DFT results

[hybrid DFT (HSE06)] SnSi3Ge4 (R3m): average volume per atom = 23.1 Å3/atom
[TM] AlN (P42/mnm): computed energy band gap = 3.90 eV [lab value: AlN (hexagonal): band gap = 6.2 eV (300 K, direct)]
[r2SCAN+SOC] Zr5Si (Cmmm), on the lattice of Ta5Si: mean density of states in a window of roughly ±0.2 eV centred on EF = 1.108 states/eV per atom
[WC] TiCo₂In (Fm3̄m): mean density of states in a window of roughly ±0.2 eV centred on EF = 0.431 states/eV per atom, mean magnitude of the group velocity on the Fermi surface = 3.635 10⁵ m/s, spin polarization near the Fermi level = 69.81 %, highest spin moment of any atom = 0.713 μ_B
[hybrid DFT (HSE06)] Ir₄Ga₃Si (P4/mmm): computed energy band gap = 0.00 eV
[DFT (LDA)] Na₂AlH₅ (P4/mmm): average volume per atom = 11.5 Å3/atom
[PET-MAD-S 1.6 (machine-learned potential)] BSi2P (I-42d), at 2 GPa: average volume per atom = 14.9 Å3/atom
[DFT (PBEsol)] CsCl-type RhAl, (110)-plane biaxial strain: -1%: computed energy band gap = 0.00 eV